Formula	Space group	Functional	Remark	ΔE_f [eV atom⁻¹]	experimental value
BiNiPbO5	C2/m	PBE+U	-	-1.16	-
Ta2Nb2AsP3	C2	DFT (PBE)	doubtful: it includes the strain energy of another functional's geometry	-0.89	-
Al₆N₃PAs₂	Cm, No. 8	PBE+D3(BJ)	doubtful: it includes the strain energy of another functional's geometry	-0.67	-
SnBi	I-4m2	DFT (PBEsol)	doubtful: it includes the strain energy of another functional's geometry	0.03	-
HfTiW₂O₁₀	Pmm2, No. 25	DFT (PBE)	doubtful: it includes the strain energy of another functional's geometry	-2.58	-
ordered CdS₀.₅Se₀.₅	P3m1, No. 156	r2SCAN meta-GGA	doubtful: it includes the strain energy of another functional's geometry	-0.76	-
ordered HfS₁.₅Se₀.₅	P3m1, No. 156	rev-vdW-DF2	-	-1.63	-
ordered Hf₀.₂₅Zr₀.₇₅O₂	P2, No. 3	SCAN	doubtful: it includes the strain energy of another functional's geometry	-3.83	-
Zr₅Si₃	I4/mcm, No. 140	PET-OMat-S (machine-learned potential)	-	-0.81	Zr5Si3 (P63/mcm): formation enthalpy = -613 kJ/mol
MoSn₂	P6₂22, No. 180	PET-OMAD-S (machine-learned potential)	-	0.10	-
Rb2OsCl3Br3	Fmm2	DFT (PBE)	doubtful: it includes the strain energy of another functional's geometry	-1.11	-
HfZr₂N₃	P2₁/m, No. 11	WC	-	-2.17	-
HfZrGe₂O₈	Pm, No. 6	SevenNet-l3i5 (machine-learned potential)	-	-2.43	-
Pb₂ZrSnO₆	P4mm, No. 99	DFT (PBE)	-	-1.95	-
TiRu₃O₈	C2/m, No. 12	optB88-vdW	-	-1.90	-
Mg3CdZn2Se6	P3m1	r2SCAN meta-GGA	doubtful: it includes the strain energy of another functional's geometry	-1.12	-
Li6Ti2CrF18	P-3m1	PBE+U	-	-3.33	-
HfVO4	Pc	r2SCAN meta-GGA	doubtful: it includes the strain energy of another functional's geometry	-3.25	-
ScYAl₂O₆	I4̄2m, No. 121	DFT-LDA	-	-3.59	-
Al₅GaN₆	P31m, No. 157	MS2	doubtful: it includes the strain energy of another functional's geometry	-1.30	-
Hf₃TiAl₂C₂	P3m1, No. 156	PET-MAD-S 1.6 (machine-learned potential)	-	-0.79	-
Al₆MoO₁₂	R3̄, No. 148	DFT-LDA	doubtful: it includes the strain energy of another functional's geometry	-3.04	-
In7N2P3As2	Imm2	DFT (PBEsol)	-	-0.02	-
Pb₂NbSnO₆	P4/mmm, No. 123	DFT (PBEsol)	-	-1.77	-
In7GaAsSb7	Cm	PET-OMat-S (machine-learned potential)	-	-0.12	-
CdMnS₂	P3̄m1, No. 164	SevenNet-l3i5 (machine-learned potential)	not the ground state	-0.51	-
CdHg₂ZnTe₄	Pmm2, No. 25	DFT (PBEsol)	-	-0.24	-
NaSr₂SiI	P4mm, No. 99	DFT (PBEsol)	-	-0.59	-
AuPS₄	I4̄, No. 82	r2SCAN meta-GGA	-	-0.10	-
Nb₂Mo₂Se₅Te₃	P3m1, No. 156	PBE+D3(BJ)	-	-0.57	-
ZrV₄N₅	I4/mmm, No. 139	DFT (PBE)	doubtful: it includes the strain energy of another functional's geometry	-1.09	-
In2O3	P-4m2	SevenNet-0 (machine-learned potential)	-	-1.32	In2O3 (Ia-3): formation enthalpy = -907.1 kJ/mol (298 K)